First-principles data

rock-salt lead selenide in Fm3̄m, Si in an interstitial position (Siᵢ)
functional: r2SCAN+rVV10
silicon Bader net charge at a total defect charge of +4: 2.13 e
silicon Bader net charge at a total defect charge of +2: 1.47 e

amorphous SiO₂ with 1.4 free OH per nm², top Si atom (originally bonded to 4 O) carrying 4 SCH3 (the surface has 4 H on its O atoms), surface unit cell of 1.45 nm²
functional: r2SCAN+rVV10
remark: a state may be metastable; one patch of a glass that a learned potential made; the site is in a strained three-membered ring; the surface is metastable, as it has a lower form
Bader atomic charge of Si: 2.69 e
total Bader charge on the ligands: -2.56 e
outward atomic displacement of Si: 2.89 angstrom
remaining back-bond count of the Si atom to the surface: 0

rhombohedral BaTiO3 in R3m, interstitial Si
functional: r2SCAN meta-GGA
silicon Bader net charge at a total defect charge of +4: 3.18 e
silicon Bader net charge at a total defect charge of +2: 2.54 e

Si on Ti's site in a stack of amorphous HfO2 between TiN(001) electrodes, in the electrode's outer plane at interface 1, at a site bonded to 5 N + 1 O, 8.6×10¹³ per cm²
functional: DFT (PBEsol)
remark: one site in one model
qB(Si), the net Bader charge: 2.96 e

BiSbTe₃ in P2/m, Si substituting for Te (SiTe), ordered alloy, 2n site with mixed 1 Sb / 2 Bi coordination, mean neighbour distance 3.04 Å
functional: r2SCAN+rVV10
silicon Bader net charge at a total defect charge of 0: -0.03 e
silicon Bader net charge at a total defect charge of -2: -0.15 e